L12 YPd₃ | DFT (r2SCAN) | shear modulus 58 GPa | Young's modulus 153 GPa
tetragonal NaLiBeI₄ in I4̄, no. 82 | r2SCAN+rVV10 | shear modulus 4.2 GPa | Young's modulus 11.4 GPa
tetragonal BaAu₂O₄ in I4₁/a, no. 88 | DFT (r2SCAN) | shear modulus 34 GPa | Young's modulus 92 GPa
orthorhombic ErCo₃Si₂ in Imma, no. 74 | DFT (r2SCAN) | shear modulus 120.7 GPa | Young's modulus 298 GPa
K2NiSe2 in Immm | r2SCAN+rVV10 | shear modulus 17.8 GPa | Young's modulus 45.9 GPa
rhombohedral CeCo₆Ni₆B₆ in R3̄m, no. 166 | DFT (r2SCAN) | shear modulus 119.5 GPa | Young's modulus 301 GPa
cubic CoNiBeSi in F4̄3m, no. 216 | DFT (r2SCAN) | shear modulus 124.4 GPa
cubic Co₂FeSi in Fm3̄m, no. 225 | DFT (r2SCAN) | shear modulus 124.2 GPa | Young's modulus 315 GPa